With LDA, we obtain for Zn₄SSe₂Te (Pmm2) a computed lowest direct band-gap energy E_dir of 1.010 eV. With vdW-DF3-opt2, we obtain for La₆Cu₃Ni (Amm2) (uniaxial strain ε = +0.5% along [010]) (remark: doubtful) a density of states within about 0.2 eV of the Fermi energy of 1.098 states/eV per atom. Calculations on Ba₂ZnF₆ (P3̄m1) (uniaxial strain ε = -0.75% along [0001]) with SevenNet-0 (machine-learned potential) yield an E(ε) − E(0) of 0.178 meV/atom and a uniaxial stress σ (positive in tension) of -0.485 GPa. Calculations on In₈As₅Sb₃ (R3m) with r2SCAN yield a mass density of 5.558 g/cm3, an average nearest-neighbor distance ⟨dNN⟩ of 2.686 Å, a lattice parameter along the a axis of 4.440 Å, a c lattice constant of 87.08 Å and a ⟨d⟩ from the In site to its 4 NNs of 2.721 Å. Calculations on Cs₃GaF₆ (P1̄) with PBEsol yield a polycrystalline shear modulus in the Voigt-Reuss-Hill approximation of 5.90 GPa, a polycrystalline Young's modulus (Hill) of 16.71 GPa, an ω_max(Γ) of the simulation cell of 501.8 cm^-1, a Poisson's ratio (Voigt–Reuss–Hill average) of 0.417, an aggregate compressional wave velocity VP of 2.952 km/s and a S-wave velocity of the polycrystalline material of 1.115 km/s. Calculations on AlNbO₄ (I4₁md) (applied [001]–[100] shear of +2.25%) with TM yield a computed lowest direct band-gap energy E_dir of 2.201 eV. Calculations on Al₂B₂As₃P (Pm) with r2SCAN yield a hole conductivity effective mass (directional harmonic mean) of 0.390 m_0, an ω_max(Γ) of the simulation cell of 629.6 cm^-1 and an enthalpy of mixing ΔH_mix from the Pmn21 end members AlBP₂ and AlBAs₂ of 28.68 meV/atom. Calculations on Au₂Ga₂Se₃S (Pm) with HSE06+D3 yield a volume of 25.1 Å³ per atom.